DFT results

Task: estimate the DFT-PBE result for ScInN2 (space group No. 115).
Answer: lowest optical-branch frequency at the BZ center (negative for an imaginary mode) 160.8 1/cm